First-principles data

Calculations on NaLiCa2In2F12 in P3 with GGA-PBEsol yield an energy of mixing from NaCaInF6 and LiCaInF6 in the P3 structure of 2.799 meV/atom.